Computed values

Calculations on a-InGaZnO$_{4}$ (cooled at 3 K/ps) with interstitial H (realization no. 2 of the 168-atom cell) with DD-PBE0 + transition-state theory with r2SCAN prefactors (remark: a learned potential made the glass; the activation energy is too high, to judge by measurements) yield an E$_{a}$ of defect diffusion in charge state +1, 100–400 °C of 1.35 eV and a lg(D$_{0}$ / cm² s⁻¹), charge state +1, Arrhenius fit over 100–400 °C of -0.9.